Simulation summary

We ran r²SCAN+rVV10 shifted to the HSE06 gap on orthorhombic C₂H₃N₅O₂ in #19 and found that its onset of direct absorption at 1 per μm is 5.11 eV, its calculated onset above band gap is 0.11 eV, its onset of direct absorption at 10 per μm is 5.15 eV, its direct absorption at 589 nm is 0.00 per μm and its efficiency of an ideal solar cell 0.5 μm thick by direct absorption is 0.0 %.
When α-O₆P₂Zn in #15 is calculated with r²SCAN shifted to the HSE06 gap, the onset of direct absorption at 1 per μm is 7.41 eV, the calculated onset above band gap is 0.32 eV, the onset of direct absorption at 10 per μm is 8.71 eV, the direct absorption at 589 nm is 0.00 per μm and the efficiency of an ideal solar cell 0.5 μm thick by direct absorption is 0.0 %.
When trigonal BaOSZn in #156 is calculated with r²SCAN shifted to the HSE06 gap, the onset of direct absorption at 1 per μm is 3.57 eV, the calculated onset above band gap is 0.05 eV, the onset of direct absorption at 10 per μm is 4.21 eV, the direct absorption at 589 nm is 0.00 per μm and the efficiency of an ideal solar cell 0.5 μm thick by direct absorption is 1.0 %.
We ran r²SCAN+rVV10 shifted to the HSE06 gap on triclinic C₁₈H₁₃Cl₂NO₃ in #2 and found that its onset of direct absorption at 1 per μm is 3.65 eV, its calculated onset above band gap is 0.04 eV, its onset of direct absorption at 10 per μm is 3.65 eV, its direct absorption at 589 nm is 0.00 per μm and its efficiency of an ideal solar cell 0.5 μm thick by direct absorption is 0.7 %.
When orthorhombic FeGd₂O₇Sb in #74 is calculated with r²SCAN+U shifted to the HSE06 gap, the onset of direct absorption at 1 per μm is 3.63 eV, the calculated onset above band gap is 0.23 eV, the onset of direct absorption at 10 per μm is 4.43 eV, the direct absorption at 589 nm is 0.00 per μm and the efficiency of an ideal solar cell 0.5 μm thick by direct absorption is 0.7 %.
We ran r²SCAN+rVV10 shifted to the HSE06 gap on CsRbAgCl3 in P21/m and found that its onset of direct absorption at 1 per μm is 4.29 eV, its calculated onset above band gap is 0.03 eV, its onset of direct absorption at 10 per μm is 6.30 eV, its direct absorption at 589 nm is 0.00 per μm and its efficiency of an ideal solar cell 0.5 μm thick by direct absorption is 0.0 %.
We ran r²SCAN shifted to the HSE06 gap on monoclinic lithium erbium bismuth sulfide Li₃Er₂BiS₆ in #12 (remark: 4f levels left out) and found that its onset of direct absorption at 1 per μm is 3.88 eV, its calculated onset above band gap is 0.59 eV, its onset of direct absorption at 10 per μm is 3.97 eV, its direct absorption at 589 nm is 0.00 per μm and its efficiency of an ideal solar cell 0.5 μm thick by direct absorption is 0.2 %.
When orthorhombic cesium mercury sulfide Cs₂HgS₂ in #55 is calculated with r²SCAN+rVV10 shifted to the HSE06 gap, the onset of direct absorption at 1 per μm is 3.66 eV, the calculated onset above band gap is 0.37 eV, the onset of direct absorption at 10 per μm is 3.91 eV, the direct absorption at 589 nm is 0.00 per μm and the efficiency of an ideal solar cell 0.5 μm thick by direct absorption is 0.8 %.
We ran r²SCAN+rVV10 shifted to the HSE06 gap on trigonal rubidium palladium indium chloride RbPdInCl₆ in #149 and found that its onset of direct absorption at 1 per μm is 2.80 eV, its calculated onset above band gap is 0.04 eV, its onset of direct absorption at 10 per μm is 4.32 eV, its direct absorption at 589 nm is 0.00 per μm and its efficiency of an ideal solar cell 0.5 μm thick by direct absorption is 2.7 %.
When triclinic C₁₈H₁₆N₂ in #2 is calculated with r²SCAN+rVV10 shifted to the HSE06 gap, the onset of direct absorption at 1 per μm is 3.09 eV, the calculated onset above band gap is 0.21 eV, the onset of direct absorption at 10 per μm is 3.16 eV, the direct absorption at 589 nm is 0.00 per μm and the efficiency of an ideal solar cell 0.5 μm thick by direct absorption is 3.1 %.
When triclinic C₇H₁₄BrNO in #2 is calculated with r²SCAN+rVV10 shifted to the HSE06 gap, the onset of direct absorption at 1 per μm is 5.26 eV, the calculated onset above band gap is 0.07 eV, the onset of direct absorption at 10 per μm is 5.42 eV, the direct absorption at 589 nm is 0.00 per μm and the efficiency of an ideal solar cell 0.5 μm thick by direct absorption is 0.0 %.
We ran r²SCAN shifted to the HSE06 gap on tetragonal BaF₅IPb₂ in #129 and found that its onset of direct absorption at 1 per μm is 4.20 eV, its calculated onset above band gap is 0.33 eV, its onset of direct absorption at 10 per μm is 4.52 eV, its direct absorption at 589 nm is 0.00 per μm and its efficiency of an ideal solar cell 0.5 μm thick by direct absorption is 0.0 %.
When rhombohedral O₆S₂Sr in #146 is calculated with r²SCAN+rVV10 shifted to the HSE06 gap, the onset of direct absorption at 1 per μm is 7.24 eV, the calculated onset above band gap is 0.31 eV, the onset of direct absorption at 10 per μm is 7.36 eV, the direct absorption at 589 nm is 0.00 per μm and the efficiency of an ideal solar cell 0.5 μm thick by direct absorption is 0.0 %.
We ran r²SCAN+rVV10 shifted to the HSE06 gap on orthorhombic cesium silver iodide Cs₂AgI₃ in #62 and found that its onset of direct absorption at 1 per μm is 3.90 eV, its calculated onset above band gap is 0.07 eV, its onset of direct absorption at 10 per μm is 4.46 eV, its direct absorption at 589 nm is 0.00 per μm and its efficiency of an ideal solar cell 0.5 μm thick by direct absorption is 0.1 %.
When rhombohedral potassium yttrium selenide KYSe₂ in #166 is calculated with r²SCAN+rVV10 shifted to the HSE06 gap, the onset of direct absorption at 1 per μm is 3.67 eV, the calculated onset above band gap is 0.90 eV, the onset of direct absorption at 10 per μm is 3.73 eV, the direct absorption at 589 nm is 0.00 per μm and the efficiency of an ideal solar cell 0.5 μm thick by direct absorption is 0.5 %.
We ran r²SCAN shifted to the HSE06 gap on monoclinic Cs₃O₈P₂Y in #4 and found that its onset of direct absorption at 1 per μm is 7.04 eV, its calculated onset above band gap is 0.78 eV, its onset of direct absorption at 10 per μm is 7.47 eV, its direct absorption at 589 nm is 0.00 per μm and its efficiency of an ideal solar cell 0.5 μm thick by direct absorption is 0.0 %.